{"formula": "Cu2AlGaO4", "sg": "R-3m", "xc": "HSE12s", "bulk modulus B [GPa]": 184}